Calculated properties

We ran r2SCAN on Ti$_{3}$ZrSi$_{8}$ (Cm) and found that its mean density of states in a window of roughly ±0.4 eV centred on E$_{F}$ is 0.257 states/eV per atom.